Simulation summary

## hexagonal NbN (10-10) on a cubic GeTe (100) substrate
r2SCAN+rVV10 results
shortest distance across the interface: 2.04 Å
interfacial dipole energy: 0.808 eV

## WSe2 (0001) on a BP (111)B substrate
r2SCAN+rVV10 results
shortest distance across the interface: 3.49 Å
interfacial dipole energy: -0.605 eV

## Si0.53125Ge0.34375Sn0.125/Si0.03125Ge0.96875 interface on Si0.5Ge0.5(110)
HSE06+SOC results
conduction band offset of the second layer with respect to the first layer: 0.282 eV
valence band offset of the first layer with respect to the second layer: -0.210 eV
calculated Eg(first layer): 0.525 eV
calculated Eg(second layer): 0.597 eV

## Ia-3 Tm2O3(110) on F-43m BeSe(110)
r2SCAN+rVV10 with HSE06 band edges results
remark: 4f levels left out
valence band offset of the film with respect to the substrate: -2.79 eV
conduction band offset of the film with respect to the substrate: -0.482 eV

## AlN (0001)A with a CdGeAs2 (100) overlayer
r2SCAN+rVV10 with HSE06 band edges results
valence band offset of the film with respect to the substrate: 2.53 eV
conduction band offset of the film with respect to the substrate: -2.66 eV

## film of Al (110) on cubic CuI (110)
r2SCAN+rVV10 with HSE06 band edges results
remark: this method failed a lab check: a barrier's change between two metals on one substrate
Ec − EF at the interface: 1.86 eV
EF − Ev at the interface: 0.695 eV

## Cr/GaAs (001) interface
r2SCAN results
interfacial energy per unit area (γ_int): 1.63 J/m2

## film of Al (100) on AgGaSe2 (110)
r2SCAN+rVV10 with HSE06 band edges results
remark: this method failed a lab check: a barrier's change between two metals on one substrate
Ec − EF at the interface: 0.214 eV
EF − Ev at the interface: 1.17 eV
lab value: Al on AgGaSe2: Schottky barrier for electrons = 0.62 eV (effective, ideality factor 1.13, I/V)

## Au (111) on an InSbS3 (001) substrate
r2SCAN+rVV10 results
shortest distance across the interface: 2.50 Å
interfacial dipole energy: 0.428 eV

## Ag (100) on a V2Se9 (110) substrate
r2SCAN+rVV10 results
shortest distance across the interface: 2.60 Å
interfacial dipole energy: -0.904 eV

## I4/mmm In(101) on Pnma BeAl2O4(101), fit 2
r2SCAN+rVV10 results
shortest distance across the interface: 2.23 Å
interfacial dipole energy: 0.855 eV

## Y/InAlAs2 (001) interface
r2SCAN with HSE06 band edges results
remark: this method failed a lab check: a barrier's change between two contacts on one III–V crystal; this method failed a lab check: a barrier's change between two nitrides or other such compounds on Si or Ge
Ec − EF at the interface: 0.345 eV
EF − Ev at the interface: 1.01 eV